Formula	Space group	Case	Method	Remark	Result
CaPtSiGe2	I4mm	Cd substituting for Ca, 1 in 5	r2SCAN+SOC	-	N(E) within ~0.4 eV of E_F 0.298 states/eV per atom
Zr6RhSb2	P31m	Pb substituting for Sb, 1 in 6	LDA	doubtful: it includes the strain energy of another functional's geometry	substitution energy 1.4 eV
tetragonal intermetallic Co4Pt4Ni	I4/mmm, tetragonal	(100) surface, 7.9 Å thick film	PBEsol	-	⟨d_NN⟩ 2.484 Å; slab thickness between the outermost nuclei 6.543 Å; shortest interatomic distance d_min 2.288 Å
Ba2UCoO6	Fm-3m	S substituting for O, 1 in 24	r²SCAN	-	net magnetic moment of the simulation cell (spin only) 12 μB; maximum local spin moment 2.518 μB
Mg3MnN3	P3	neutral Mn-on-Mg antisite, 42-atom cell	HSE06	-	calculated width of the largest electronic gap close to E_F 1.698 eV; calculated ε(lowest unoccupied) − ε(highest occupied) 1.698 eV; net magnetic moment of the simulation cell (spin only) 5 μB; maximum local spin moment 4.179 μB
tetragonal palladium nickel germanide PdNiGe	P4/nmm, tetragonal	nickel-site iron (FeNi), doped with 25% iron	LDA	-	N(E) within ~0.4 eV of E_F 0.560 states/eV per atom; spin polarization near E_F -46.59 %; net magnetic moment of the simulation cell (spin only) 1.141 μB; maximum local spin moment 1.177 μB
rhombohedral intermetallic CoNiCu2	R3m, rhombohedral	-	HISS	-	calculated bandgap energy 0.0 eV
orthorhombic intermetallic Ca6Au5Cu	Cmmm, orthorhombic	neutral gold vacancy (VAu) (site 3 of 3), supercell of 36 atoms	HSE06	-	N(E) within ~0.4 eV of E_F 0.561 states/eV per atom